{"formula": "ordered SrIn0.8Ga0.2", "sg": "#123", "xc": "r2SCAN meta-GGA", "L* (CIELAB colour)": 80, "colour parameter a*": 9, "b* value": -5, "CIELAB chroma C*": 10}
{"formula": "Nb6VAu", "sg": "#65", "xc": "r2SCAN meta-GGA", "L* (CIELAB colour)": 83, "colour parameter a*": 0.00, "b* value": 6, "CIELAB chroma C*": 6}
{"formula": "HfZn8", "sg": "I4/mmm", "xc": "r2SCAN meta-GGA", "L* (CIELAB colour)": 84, "colour parameter a*": 1, "b* value": -1, "CIELAB chroma C*": 2}
{"formula": "Sr3Rh4As4", "sg": "Pmmm", "xc": "r2SCAN meta-GGA", "L* (CIELAB colour)": 77, "colour parameter a*": -2, "b* value": 6, "CIELAB chroma C*": 6}
{"formula": "SrPd11Si", "sg": "#12", "xc": "r2SCAN meta-GGA", "L* (CIELAB colour)": 81, "colour parameter a*": 1, "b* value": 3, "CIELAB chroma C*": 3}
{"formula": "LaNiIn4", "sg": "#51", "xc": "r2SCAN meta-GGA", "L* (CIELAB colour)": 81, "colour parameter a*": 2, "b* value": 1, "CIELAB chroma C*": 3}
{"formula": "ScCu2Zn2Ga2", "sg": "#12", "xc": "r2SCAN meta-GGA", "L* (CIELAB colour)": 80, "colour parameter a*": 2, "b* value": 3, "CIELAB chroma C*": 3}
{"formula": "EuNi2Ge2", "sg": "#139", "xc": "r2SCAN meta-GGA", "L* (CIELAB colour)": 68, "colour parameter a*": 5, "b* value": 0.00, "CIELAB chroma C*": 5}
{"formula": "SrNiIrZn", "sg": "#160", "xc": "r2SCAN meta-GGA", "L* (CIELAB colour)": 73, "colour parameter a*": 2, "b* value": 3, "CIELAB chroma C*": 4}
{"formula": "Sr3Pt7Zn2", "sg": "R-3m", "xc": "r2SCAN meta-GGA", "L* (CIELAB colour)": 81, "colour parameter a*": 1, "b* value": 3, "CIELAB chroma C*": 3}
{"formula": "La2RuZnC", "sg": "#123", "xc": "r2SCAN meta-GGA", "L* (CIELAB colour)": 80, "colour parameter a*": -1, "b* value": 7, "CIELAB chroma C*": 7}
{"formula": "Sc4Ir2Cu", "sg": "#166", "xc": "r2SCAN meta-GGA", "L* (CIELAB colour)": 74, "colour parameter a*": 0.00, "b* value": 8, "CIELAB chroma C*": 8}
{"formula": "Pt6AlGe", "sg": "#121", "xc": "r2SCAN meta-GGA", "L* (CIELAB colour)": 81, "colour parameter a*": 0.00, "b* value": -1, "CIELAB chroma C*": 1}
{"formula": "Ba5AgGa2", "sg": "#140", "xc": "r2SCAN meta-GGA", "L* (CIELAB colour)": 78, "colour parameter a*": 5, "b* value": 14, "CIELAB chroma C*": 15}
{"formula": "SrCa8Pd6", "sg": "#148", "xc": "r2SCAN meta-GGA", "L* (CIELAB colour)": 79, "colour parameter a*": 2, "b* value": 10, "CIELAB chroma C*": 11}
{"formula": "Y4GaGeTe2", "sg": "#10", "xc": "r2SCAN+rVV10", "L* (CIELAB colour)": 63, "colour parameter a*": 1, "b* value": -2, "CIELAB chroma C*": 2}
{"formula": "Y4Pd3Pt", "sg": "Pm", "xc": "r2SCAN meta-GGA", "L* (CIELAB colour)": 75, "colour parameter a*": 2, "b* value": 3, "CIELAB chroma C*": 3}
{"formula": "LaTh3N4", "sg": "#65", "xc": "r2SCAN meta-GGA", "L* (CIELAB colour)": 57, "colour parameter a*": 37, "b* value": 33, "CIELAB chroma C*": 50}
{"formula": "La3Au4Zn2", "sg": "#12", "xc": "r2SCAN meta-GGA", "L* (CIELAB colour)": 82, "colour parameter a*": 5, "b* value": 12, "CIELAB chroma C*": 13}
{"formula": "Ta2NiRh", "sg": "#139", "xc": "r2SCAN meta-GGA", "L* (CIELAB colour)": 84, "colour parameter a*": -2, "b* value": 7, "CIELAB chroma C*": 8}
{"formula": "ScZr2AlN", "sg": "#123", "xc": "r2SCAN meta-GGA", "L* (CIELAB colour)": 77, "colour parameter a*": -4, "b* value": -5, "CIELAB chroma C*": 7}
{"formula": "Sc4AsP2Se", "sg": "#10", "xc": "r2SCAN meta-GGA", "L* (CIELAB colour)": 66, "colour parameter a*": -1, "b* value": -2, "CIELAB chroma C*": 2}
{"formula": "BaRhPdIn2", "sg": "P4/nmm", "xc": "r2SCAN meta-GGA", "L* (CIELAB colour)": 83, "colour parameter a*": -2, "b* value": 11, "CIELAB chroma C*": 11}
{"formula": "Mg2PdAu6", "sg": "#12", "xc": "r2SCAN meta-GGA", "L* (CIELAB colour)": 85, "colour parameter a*": 1, "b* value": 13, "CIELAB chroma C*": 13}
{"formula": "Pt9AuGa2", "sg": "#123", "xc": "r2SCAN meta-GGA", "L* (CIELAB colour)": 85, "colour parameter a*": -5, "b* value": 5, "CIELAB chroma C*": 7}
{"formula": "AuSb", "sg": "#194", "xc": "r2SCAN meta-GGA", "L* (CIELAB colour)": 86, "colour parameter a*": -1, "b* value": 5, "CIELAB chroma C*": 5}
{"formula": "NiPt3", "sg": "Imm2", "xc": "r2SCAN meta-GGA", "L* (CIELAB colour)": 86, "colour parameter a*": 1, "b* value": 4, "CIELAB chroma C*": 4}
{"formula": "Y6As3TeS2", "sg": "C2/m", "xc": "r2SCAN meta-GGA", "L* (CIELAB colour)": 51, "colour parameter a*": -5, "b* value": -13, "CIELAB chroma C*": 14}
{"formula": "Sr3Au4Zn2In2", "sg": "#164", "xc": "r2SCAN meta-GGA", "L* (CIELAB colour)": 80, "colour parameter a*": 4, "b* value": 4, "CIELAB chroma C*": 5}
{"formula": "Mg2Pd5ZnSi2", "sg": "#127", "xc": "r2SCAN meta-GGA", "L* (CIELAB colour)": 77, "colour parameter a*": 4, "b* value": 7, "CIELAB chroma C*": 8}
{"formula": "CaYAu3", "sg": "#63", "xc": "r2SCAN meta-GGA", "L* (CIELAB colour)": 78, "colour parameter a*": -1, "b* value": 10, "CIELAB chroma C*": 10}
{"formula": "PtCu3Au4", "sg": "C2/m", "xc": "r2SCAN meta-GGA", "L* (CIELAB colour)": 84, "colour parameter a*": 0.00, "b* value": 5, "CIELAB chroma C*": 5}